Q: What does r2SCAN give for Ag$_{4}$TiTe$_{4}$ in I$\bar{4}$2m?
A: The theoretical band-gap energy is 1.14 eV.

Q: What does PBEsol give for Fe$_{3}$PdB$_{2}$ in Fmm2?
A: The theoretical band-gap energy is 0.00 eV.

Task: estimate the DD-r²SCANH+SOC result for Hf$_{2}$Sn$_{3}$S$_{10}$ in P$\bar{3}$m1 (under +1.8% shear between [11$\bar{2}$0] and [0001]).
Answer: theoretical band-gap energy 2.21 eV

Task: estimate the r²SCAN+SOC result for Y3AsS2 in P-3m1 (on the lattice of Sc3AsS2).
Answer: theoretical band-gap energy 0.00 eV

Q: What does PBEsol give for YScHf in I4mm?
A: The theoretical band-gap energy is 0.00 eV.

Task: estimate the PBEsol result for gamma-Mg$_{2}$GeO$_{4}$.
Answer: theoretical band-gap energy 3.23 eV
As measured, Mg2GeO4 (spinel, Fd-3m) has an optical gap of 5.1 eV (film, spectroscopic ellipsometry).

Task: estimate the SCAN result for ZrIrCoAl in F$\bar{4}$3m (-1.2% (001) biaxial strain).
Answer: theoretical band-gap energy 0.00 eV

Task: estimate the PBEsol result for TeO2 in Fdd2 (+2% uniaxial strain along [010]) (remark: doubtful: it relaxed to a cell whose proportions differ from the given one's by over 8%).
Answer: theoretical band-gap energy 3.30 eV
In the lab, unstrained TeO2 (α, P41212) shows an optical gap of 3.75 eV.

Q: What does HSE06 give for Y$_{3}$Ir$_{2}$Cu in P4/mmm?
A: The theoretical band-gap energy is 0.00 eV.

Task: estimate the HISS+SOC result for BaPdZn$_{2}$Ga in Imm2 (pressurized to 2 GPa).
Answer: theoretical band-gap energy 0.00 eV

Task: estimate the AK13 result for ordered Mg$_{0.5}$Zn$_{0.5}$Se in P$\bar{4}$m2 (under +1.5% shear between [100] and [001]).
Answer: theoretical band-gap energy 3.42 eV

Q: What does r2SCAN give for CsSnSbBr$_{6}$ in P312?
A: The theoretical band-gap energy is 2.78 eV.

Task: estimate the PBEsol result for CsKRb$_2$S$_2$ in P$\bar{4}$m2 (+1.2% [100] uniaxial strain).
Answer: theoretical band-gap energy 1.98 eV

Q: What does PBEsol give for B$_{7}$N$_{5}$Sb$_{2}$ in I$\bar{4}$m2?
A: The theoretical band-gap energy is 0.00 eV.

Task: estimate the LDA result for InGaScAsS$_{3}$ in Cm.
Answer: theoretical band-gap energy 0.66 eV

Task: estimate the HSE06 result for InGa$_{2}$BAs$_{4}$ in Pmm2.
Answer: theoretical band-gap energy 0.81 eV

Task: estimate the r2SCAN result for ordered Hf$_{0.5}$Zr$_{0.5}$O$_{2}$ in Cmmm ((100) in-plane biaxial strain of +1.5%, no out-of-plane cell relaxation).
Answer: theoretical band-gap energy 4.06 eV

Task: estimate the LDA result for ordered ZnS$_{0.5}$Te$_{0.5}$ in P$\bar{4}$m2 (under uniaxial strain of -0.8% in the [001] direction).
Answer: theoretical band-gap energy 0.90 eV
Experimentally, unstrained ZnS0.5Te0.5 (alloy) has a band gap of 2.36 eV.

Q: What does rev-vdW-DF2 give for Cd4ZnGa in P4/mmm?
A: The theoretical band-gap energy is 0.00 eV.

Task: estimate the RS-DDH result for HfSn$_{2}$S$_{3}$Se$_{3}$ in P3m1.
Answer: theoretical band-gap energy 1.30 eV

Q: What does HISS give for NaLiCuPS$_{4}$ in I$\bar{4}$?
A: The theoretical band-gap energy is 3.68 eV.

Task: estimate the r2SCAN result for MgC$_{2}$ in P4$_{2}$/mnm (+0.5% (001) biaxial strain).
Answer: theoretical band-gap energy 2.92 eV

Q: What does HSE06 give for AgMn$_{2}$GaTe$_{4}$ in I$\bar{4}$2m (remark: not the ground state)?
A: The theoretical band-gap energy is 1.19 eV.

Q: What does HSE06 give for Sb2STeSe in P2/m?
A: The theoretical band-gap energy is 0.24 eV.

Task: estimate the r2SCAN result for Pd$_{2}$CoNi in C2/m.
Answer: theoretical band-gap energy 0.00 eV

Task: estimate the LDA result for ordered Mg$_{0.2}$Zn$_{0.8}$Se$_{0.4}$Te$_{0.6}$ in I$\bar{4}$m2 (under uniaxial strain of -2.4% in the [001] direction).
Answer: theoretical band-gap energy 1.02 eV

Q: What does HSE06 give for BeO$_{2}$ in Pa$\bar{3}$?
A: The theoretical band-gap energy is 6.55 eV.

Q: What does HISS give for Ag$_{3}$BiS$_{4}$ in I$\bar{4}$2m (remark: doubtful)?
A: The theoretical band-gap energy is 0.81 eV.

Q: What does PBE0 give for W3MoSe8 in P-6m2 (+1.2% biaxial strain in the (0001) plane)?
A: The theoretical band-gap energy is 1.94 eV.

Task: estimate the HSE06 result for half-Heusler TiPtGe in F-43m (+1.5% biaxial strain in the (110) plane).
Answer: theoretical band-gap energy 1.47 eV

Task: estimate the PBEsol result for ordered Mg$_{0.8}$Zn$_{0.2}$S$_{0.4}$Te$_{0.6}$ in R3m.
Answer: theoretical band-gap energy 1.28 eV

Q: What does r²SCAN+D3(BJ)-ATM give for In$_{2}$Al in I4/mcm?
A: The theoretical band-gap energy is 0.00 eV.